Computed values

Ta3WC4 (tantalum tungsten carbide) (C2/m) (C2/m-type order, 46% pairs of dissimilar atoms) was studied in r2SCAN, where its N(E) within ~0.4 eV of EF equals 0.271 states/eV per atom.
In3Cu5O4 (indium copper oxide) (Cm) (6 GPa) was studied in PW91 (remark: doubtful), where its N(E) within ~0.4 eV of EF equals 0.181 states/eV per atom.